| compound | case | method | remark | result |
|---|---|---|---|---|
| the reaction SiClI2* → SiClI* + I* on Si-terminated NbSi2(10-12) | - | rev-vdW-DF2 | not checked against measurements | Δ_rE for separately adsorbed species -0.51 eV |
| CH3NHC* dissociation to CH2NHC* + H* at the (10-11) surface of ruthenium | - | optB88-vdW//rev-vdW-DF2 | not checked against measurements | Δ_rE for separately adsorbed species 0.07 eV |
| methylated amorphous SiO2 with 2.8 Si-CH3/nm² and 1.4 OH/nm² (model of SiOCH) | reaction O-H* + SiMe2(nOct)(NMe2) → O-SiMe2(nOct)* + HNMe2 (SiMe2(nOct)(NMe2) = (dimethylamino)dimethyl(octyl)silane), 2.90 nm² surface unit cell | ωB97M-V//r2SCAN+rVV10 | not checked against measurements; one patch of a glass that a learned potential made; the slab may have a lower form | adsorbed-product state energy with respect to the isolated reactants -1.67 eV; reaction energy from the separated reactants to the separated products -1.27 eV; reaction energy for desorption of the gaseous product 0.40 eV |
| dissociation of adsorbed AlH3Cl into AlH2Cl* and H* on Al-terminated RuAl(100) | - | RPBE//rev-vdW-DF2 | this method puts whole depositions too far uphill | Δ_rE for separately adsorbed species 0.43 eV |